Calculated properties

When polar orthorhombic (Pca21) HfO2 with Y on 6.25% of the cation sites and compensating vacancies on 1.56% of the O sites ((001) film at -3% biaxial strain, one quasi-random Hf30Y2O63 cell, single domain, axis 1 the long one and 3 along the polarization as counted from fluorite) is calculated with DFT-PBEsol (remark: not checked against measurements), the piezoelectric tensor element e31 is -0.42 C/m2, the piezoelectric tensor element e32 is -1.52 C/m2, the piezoelectric tensor element e15 is 0.09 C/m2 and the piezoelectric tensor element e24 is 0.86 C/m2. When gaseous Al(O2CH)3 (name: tris(formato)aluminium) is calculated with ωB97M-V//ωB97X-D3(BJ) (remark: the ion is at best metastable), the carbon 2p content of the orbital containing the added electron in the rearranged negative ion is 53 %, the oxygen 2p content of the orbital containing the added electron in the rearranged negative ion is 31 %, the carbon 2s content of the orbital containing the added electron in the rearranged negative ion is 6 % and the root-mean-square radius of the orbital occupied by the excess electron in the rearranged anion is 1.4 Å. When a free-standing (101) slab of tetragonal (P42/nmc) Hf0.5Zr0.5O2 with 5 cation layers (Miller indices referred to a 3.6 × 3.6 × 5.2 Å cell, alternating Hf and Zr planes, 1 HCl adsorbed per 45 Å² cell on each surface) is calculated with r²SCAN+rVV10 (remark: not checked against measurements; sensitive to the arrangement of H; the k-mesh can miss a band edge), the IP (average of both sides) is 7.63 eV, the χ (mean of both faces) is 3.24 eV and the computed E_gap (counting any surface states) is 4.40 eV. We ran LAK on r²SCAN geometries on an O atom (bonded to 1 In and 3 Zn; 3.02 Å from the defect) at an O vacancy (charge 0; the missing O was bonded to 1 In, 1 Ga and 2 Zn; nearest metals Ga at 1.7 Å, In at 1.9 Å, Zn at 2.4 Å, Zn at 2.9 Å and Zn at 2.9 Å) in a-InGaZnO (In:Ga:Zn = 3:1:2) (remark: such values missed their lab check; a learned potential made the glass; includes a lasting rearrangement of the glass) and found that its oxygen-17 quadrupolar coupling C_Q is 4.37 MHz. We ran a collision-limit estimate on CCSD(T)//PBE0-D3(BJ) on the gas-phase reaction GaBr3 → GaBr2 + Br (remark: not checked against measurements) and found that its log10 of an upper bound on the high-pressure rate constant in s⁻¹ at 200 °C is -20.7, its log10 of an upper bound on the high-pressure rate constant in s⁻¹ at 300 °C is -14.1 and its log10 of an upper bound on the high-pressure rate constant in s⁻¹ at 400 °C is -9.4. We ran ωB97M-V//ωB97X-D3(BJ) on the gas-phase dissociation C6H6⁺ → Ph⁺ + H (parent molecule: benzene) (remark: not checked against measurements) and found that its dissociation energy (T = 0 K) is 3.83 eV. When Si-site Re (ReSi) in cobalt disilicide in Fm-3m is calculated with r²SCAN + defect scattering theory (remark: not checked against measurements), the residual resistivity per atomic percent in the dilute limit is 16.3 μΩ cm per at.%. We ran rev-vdW-DF2 on beta1-divanadium hydride (remark: not checked against measurements) and found that its ΔfH at T = 298 K, harmonic, referenced to V(s) + H2(g) at p(H2) = 1 bar is -0.144 eV per atom. When SrTiO3 (perovskite, 4 f.u. cell, 1 Zr in place of Ti) ((111) film clamped to the lattice of SrRuO3, space group P1, pseudocubic axes a ≤ b ≤ c, single domain at 0 K and fixed strain) is calculated with r²SCAN+rVV10 with PBEsol's Born charges and ε∞ (remark: this method missed its lab check; a very soft mode makes the permittivity uncertain normal to the film; functionals disagree over twofold along one direction; for one orientation of the dopants; the cell is polar, so this may be a frozen ferroelectric's response; omits the quantum motion that keeps real SrTiO3 non-polar), the smallest principal static dielectric constant εs,min is 50.9, the principal static dielectric constant ε2 (ε1 ≤ ε2 ≤ ε3) is 262 and the largest principal static dielectric constant is 481. We ran rev-vdW-DF2//r²SCAN+rVV10 on the reaction Zr* + THF(g) → Zr(THF)* at a top Zr atom (originally bonded to 6 F) on β-ZrF4(100) slab (cell area 1.54 nm²) (remark: not checked against measurements) and found that its ΔE of ligand uptake is -1.38 eV. We ran DFT-HSE06 on Li at an interstitial site (Li_i) in cubic zinc selenide and found that its shortest Li–Se bond length, q = +1 is 2.44 Å. We ran ωB97M-V//ωB97X-D3(BJ) on I⁻ production by DEA to gas-phase SI2 with SI as the neutral fragment (remark: not checked against measurements) and found that its thermodynamic energy threshold E_thr at 0 K is -1.40 eV. When Ga-site W (WGa) in beta-gallium oxide in C2/m (ground-state configuration in each charge state) is calculated with DFT-r2SCAN (remark: not checked against measurements), the defect relaxation volume in charge state +1 at EF = E_VBM is 5.5 Å^3 and the relaxation volume of the defect with charge +1, electron chemical potential at the CBM is 12.7 Å^3. When a C atom (bonded to 3 H and Si; one of 2 alike) of intact adsorbed SiMe2(NMe2)2 on pristine surface of amorphous InGaZnO4 (areal coverage of 0.86 per square nanometer) is calculated with r²SCAN+rVV10 (remark: one small patch, and a learned potential made the glass), the C-H bond distance is 1.09 Å, the C-Si bond distance is 1.85 Å and the vertical position with respect to the top non-H surface atom prior to adsorption is 1.0 Å. When the gas-phase dissociation AsHPh⁺ → AsH⁺ + Ph is calculated with ωB97M-V//ωB97X-D3(BJ) (remark: not checked against measurements), the dissociation energy (T = 0 K) is 4.93 eV. When a surface Ti atom (bonded to 5 N, and to N of the adsorbate; 0.1 Å below the adsorbate-free surface's top heavy atom; one of 2 alike) beside the adsorbed product of the step Hf(NMe2)4 → Hf(NMe2)3* + NMe2* on clean TiN(100) (areal coverage of 0.86 per square nanometer) is calculated with r²SCAN on r²SCAN+rVV10 geometries (remark: the program warned about the relaxation's electronic state; the product may have lower forms), the Ti Bader charge (ground state) is 1.79 e and the Bader charge on Ti in the core-hole state, including the charge of the hole is 1.42 e. When a free-standing 1.13 nm thick (110) film of CuAl2 in I4/mcm (11 atomic layers, both faces Al-terminated and cut 0.77 Å above the next Cu layer, 300 K, current along [001]) is calculated with PBEsol on rescaled r²SCAN geometries (remark: not checked against measurements), the ballistic conductance per unit width is 13.6 G₀/nm, the ballistic conductance normalised to cross-sectional area is 0.927 ×10¹⁵ S/m², the ballistic conductance per unit area normalised by its bulk value is 0.811 and the (σ/τ)/(σ/τ)_bulk at equal constant τ is 0.703. When PF3 on the bare copper (111) surface (molecular adsorption, coverage 1.14 nm⁻²) is calculated with vdW-DF2, the shortest bond length between an P atom of the adsorbate and an Cu atom of the surface is 2.32 Å. When an S atom (in CH3O3S; bonded to 3 O and C) of reacted MeSO3H (split into CH3O3S (on Si) and H (on N)) on amorphous Si3N4 with areal densities of 4.3 × 10¹⁴ NH2/cm² and 4.3 × 10¹⁴ NH/cm² (areal coverage of 0.86 per square nanometer) is calculated with PBEsol ΔSCF on r²SCAN+rVV10 geometries (remark: its lab check passed, but had no case like this; one small patch, and a learned potential made the glass; the surface is metastable, as it has a lower form; other products may be lower), the S 2p3/2 XPS binding energy referred to the vacuum level of the surface before adsorption and calibrated to a single measured peak is 172.83 eV. When the aqueous cleavage of the Si-O bond of Si(NH2)2(OH)-OSiH3 (a cluster model of silicon oxynitride) by HF2⁻ (3 further explicit waters, etchant at 1 mol/L, associative path) is calculated with ωB97M-V/SMD//B3LYP-D4 (remark: this method missed its lab check), the ΔG(separated reactants → reactant complex) at 25 °C is 20.1 kJ/mol, the Gibbs free energy of the first transition state (Si-F bond formation) relative to the separated reactants at 25 °C is 36.5 kJ/mol, the Gibbs free energy of the first intermediate (adduct) relative to the separated reactants at 25 °C is -32.3 kJ/mol, the free energy of the second transition state (formation of the Si–O bond) relative to the isolated reactants at 25 °C is 39.1 kJ/mol, the ΔG of the second intermediate vs. separated reactants (adduct, 25 °C) is 24.7 kJ/mol and the G_rel of the 3rd TS (2 H transfers, T = 25 °C, separated reactants as reference) is 29.0 kJ/mol. We ran DFT-PBEsol on Cd-doped wurtzite ZnS with Cd on 25% of cation sites (zero stress, one Zn36Cd12S48 special quasirandom structure (SQS)) (remark: not checked against measurements) and found that its electromechanical coupling coefficient k_t² is 0.6 %. When V_O in amorphous In-Ga-Zn-O (In:Ga:Zn = 4:2:3 at. ratio) (sample-averaged value) is calculated with HSE06 (relaxed in HSE06) + transition-state theory with r²SCAN prefactors (remark: a learned potential made the glass; not checked against measurements), the log10 D_eff [cm²/s] (T = 100 °C, EF = CBM, trapping at q = 0) is -19.9, the log10 D_eff [cm²/s] (T = 200 °C, EF = CBM, trapping at q = 0) is -15.8, the log10 D_eff [cm²/s] (T = 300 °C, EF = CBM, trapping at q = 0) is -13.2 and the log10 D_eff [cm²/s] (T = 400 °C, EF = CBM, trapping at q = 0) is -11.4. We ran ωB97M-V//PBE0-D3(BJ) on the gas-phase reaction VCl3(OH) → VCl3 + OH (remark: not checked against measurements; unsure, as CCSD(T) disagrees) and found that its bond dissociation energy at 298 K (as an enthalpy) is 332.7 kJ/mol, its Gibbs free energy of reaction at 298 K and 1 bar is 289 kJ/mol, its Gibbs free energy of reaction at 500 K and 1 bar is 259 kJ/mol and its Gibbs free energy of reaction at 700 K and 1 bar is 231 kJ/mol. We ran PBE0-D3(BJ)/SMD//B3LYP-D4 on rupture of the silicon–oxygen bond of the low-k organosilicate model compound Si(CH3)(OH)2-OSi(OH)3 by HF in an aqueous medium (microsolvated by 3 extra waters, 1 mol/L etchant, associative route) (remark: this method missed its lab check) and found that its Gibbs free energy barrier at 25 °C (largest rise from the reactants or any preceding minimum) is 71.7 kJ/mol and its lg(k/s⁻¹) per bond from Eyring theory at 25 °C and c(etchant) = 1 mol/L is 0.2.